Computed values

compound, space group, method, electronic density of states near the Fermi level (within about 0.2 eV) [states/eV per atom]
monoclinic Mo2PtSi2, C2/m, DFT-PBEsol, 0.776